When CsYCuBr6 [P1] is calculated with r²SCAN+rVV10, the Nv at 300 K is 1.1e+20 cm⁻³, the splitting between the top valence band and the next same-spin band is 0.14 eV and the energy separation between the spin-up and spin-down valence-band maxima is 0.05 eV.
We ran DFT-r2SCAN on CrPd₅Se [P4/mmm] and found that its intraband plasma frequency is 3.19 eV, its vF,rms is 2.75 ×10⁵ m/s, its ρλ is 14.9 ×10⁻¹⁶ Ω m², its ωp,min is 2.99 eV, its ħω_p (max) is 3.56 eV and its ρλ product along the best axis is 13.6 ×10⁻¹⁶ Ω m².
When Sc2Pt9Au [P4/mmm] is calculated with DFT-r2SCAN, the intraband plasma frequency is 4.66 eV, the vF,rms is 3.91 ×10⁵ m/s, the ρλ is 10.2 ×10⁻¹⁶ Ω m², the ωp,min is 3.38 eV, the ħω_p (max) is 5.18 eV and the ρλ product along the best axis is 8.67 ×10⁻¹⁶ Ω m².
When K₂(PF₆)F₂ [C2/m] is calculated with DFT-HSE06, the max. abs. magnetic moment per F atom (within atomic spheres) is 0.48 μ_B.